Task: estimate the r2SCAN+rVV10 result for an F atom (bonded to 2 Cu of the surface) of adsorbed atomic F on pristine Cu(100) (surface coverage 0.99 nm⁻²).
Answer: d(F–Cu_surf) 1.94 Å and z − z(top heavy atom of the adsorbate-free surface) 1.5 Å